DFT results

formula; symmetry; case; experiment; functional; result
CsBiNb2O7; Amm2; -; -; r2SCAN meta-GGA; "density 6.04 g/cm³; formation energy with respect to competing phases 20 meV/atom; cohesive energy (E_coh) 5.71 eV/atom"
Fe3Co2; R-3m; -; -; r2SCAN meta-GGA; "density 8.32 g/cm³; formation energy with respect to competing phases 3 meV/atom; cohesive energy (E_coh) 4.88 eV/atom; electronic DOS g(E_F) 0.17 per eV per atom"
NiFe2TiO6; R3; -; -; r²SCAN+U; "density 5.14 g/cm³; formation energy with respect to competing phases 35 meV/atom"
Li2USe2; I4/mmm; -; -; GGA-PBE; "density 7.21 g/cm³; formation energy with respect to competing phases 208 meV/atom; cohesive energy (E_coh) 3.90 eV/atom; electronic DOS g(E_F) 0.92 per eV per atom"
ScFe4Si8; I4/mmm; -; -; r2SCAN meta-GGA; "density 5.28 g/cm³; formation energy with respect to competing phases 220 meV/atom; cohesive energy (E_coh) 4.78 eV/atom; electronic DOS g(E_F) 0.36 per eV per atom"
K2W3Mo3Te6; P-6; no spin; -; r²SCAN+rVV10; "density 5.76 g/cm³; cohesive energy (E_coh) 4.67 eV/atom"
Tl2SnS3; Cmcm; -; Tl2SnS3 (monoclinic, C2/m): density = 6.3 g/cm³ (calculated from lattice parameters, X-ray density); r2SCAN meta-GGA; "density 6.10 g/cm³; formation energy with respect to competing phases 3 meV/atom; cohesive energy (E_coh) 3.22 eV/atom"
MgCoSi; Imma; -; -; r2SCAN meta-GGA; "density 4.64 g/cm³; cohesive energy (E_coh) 3.95 eV/atom; electronic DOS g(E_F) 0.38 per eV per atom"
NaPaF6; P42/m; -; -; r²SCAN+rVV10; "density 5.61 g/cm³; formation energy with respect to competing phases -49 meV/atom; cohesive energy (E_coh) 5.53 eV/atom"
YSc2Si2; P4/mbm; -; -; r2SCAN meta-GGA; "density 3.74 g/cm³; formation energy with respect to competing phases 172 meV/atom; cohesive energy (E_coh) 4.97 eV/atom; electronic DOS g(E_F) 0.78 per eV per atom"
TaB3; C2/m; -; -; r2SCAN meta-GGA; "density 10.34 g/cm³; cohesive energy (E_coh) 7.10 eV/atom; electronic DOS g(E_F) 0.232 per eV per atom"
KSnAs; P6_3mc; -; -; vdW-DF3-opt2; "density 4.12 g/cm³; formation energy with respect to competing phases -59 meV/atom"
Ti5Sn2Si; I4/mcm; -; -; GGA-PBEsol; "density 6.17 g/cm³; electronic DOS g(E_F) 0.78 per eV per atom"
FeAuSeI; I2_12_12_1; -; -; GGA-PBE; "density 6.63 g/cm³; formation energy with respect to competing phases 206 meV/atom; cohesive energy (E_coh) 2.97 eV/atom; electronic DOS g(E_F) 1.42 per eV per atom"
MoPtAl6; Pmn2_1; -; -; r2SCAN meta-GGA; "density 5.08 g/cm³; cohesive energy (E_coh) 4.44 eV/atom"
BeNi3S4; P-4m2; -; -; r2SCAN meta-GGA; "density 4.23 g/cm³; formation energy with respect to competing phases 75 meV/atom; cohesive energy (E_coh) 4.29 eV/atom; electronic DOS g(E_F) 0.32 per eV per atom"
HfCoAs; Pnma; -; -; r2SCAN meta-GGA; "density 11.81 g/cm³; formation energy with respect to competing phases -4 meV/atom; cohesive energy (E_coh) 5.42 eV/atom; electronic DOS g(E_F) 0.10 per eV per atom"
AgV3S6; P31m; -; -; r2SCAN meta-GGA; "density 3.75 g/cm³; formation energy with respect to competing phases 30 meV/atom; cohesive energy (E_coh) 4.39 eV/atom"
Ba3Fe2O5; Immm; -; -; r²SCAN+U; "density 5.95 g/cm³; formation energy with respect to competing phases 27 meV/atom"
CaMgTe2; P4/nmm; -; -; r²SCAN+rVV10; "density 4.56 g/cm³; cohesive energy (E_coh) 3.69 eV/atom"
ThOsPN; P4/nmm; NM calculation; -; r2SCAN meta-GGA; "density 11.21 g/cm³; cohesive energy (E_coh) 6.90 eV/atom; electronic DOS g(E_F) 0.197 per eV per atom"
Mn3Fe2B2; C2/c; -; -; r2SCAN meta-GGA; "density 6.72 g/cm³; formation energy with respect to competing phases 160 meV/atom; cohesive energy (E_coh) 4.59 eV/atom; electronic DOS g(E_F) 0.57 per eV per atom"
delafossite CuScO2; R-3m; -; -; r²SCAN+rVV10; "density 4.63 g/cm³; formation energy with respect to competing phases 22 meV/atom; cohesive energy (E_coh) 6.13 eV/atom"
MnCr4VS8; P2/m; -; -; r2SCAN meta-GGA; "density 3.95 g/cm³; formation energy with respect to competing phases 16 meV/atom; cohesive energy (E_coh) 4.36 eV/atom"